Calculated properties

At the DFT (r2SCAN) level, the 12 non-hydroxyl O atoms (those within 4 Å of the defect) at interstitial H (charge -1; as a hydroxyl; nearest metals Ga at 2.5 Å, In at 2.7 Å, In at 2.9 Å, In at 2.9 Å and Zn at 3.0 Å) in InGaZnO4 in the amorphous state (remark: not checked against measurements; a learned potential made the glass; it may ionize in a larger cell; metals trap two of the electrons, and in HSE06 such forms are almost never as stable as charge +1; includes a lasting rearrangement of the glass; without the cell's charged background, about 0.2 eV higher per unit of positive charge) shows a mean initial-state O 1s binding-energy shift (relative to the same atoms without the defect) of 0.09 eV.